Computed values

At the strained cells' levels (r²SCAN, without spin-orbit coupling) level, monoclinic S₂Te₇ (space group C2, No. 5) shows a deformation potential constant for holes of 2.4 eV. According to strained cells' levels (r²SCAN, without spin-orbit coupling), rhombohedral Br₈I₆Zr₇ (space group R3, No. 146) (temperature: 900, bands: hse06, carriers: holes, doping: 19) has a deformation potential constant for holes of 0.6 eV. According to strained cells' levels (r²SCAN, without spin-orbit coupling), tetragonal AsMgNa (space group P4/nmm, No. 129) (temperature: 900, bands: hse06, carriers: holes, doping: 19) has a deformation potential constant for holes of 3.1 eV. According to strained cells' levels (r²SCAN, without spin-orbit coupling), rhombohedral ordered Sn₀.₅Ge₀.₅Te (space group R3m, No. 160) has a deformation potential constant for holes of 3.3 eV.